First-principles data

- RuCo2Al3 (P4/mmm), (110) face, slab thickness = 6.1 Å: HSE12 (remark: doubtful: it includes the strain energy of another functional's geometry) surface energy σ 2.53 J m-2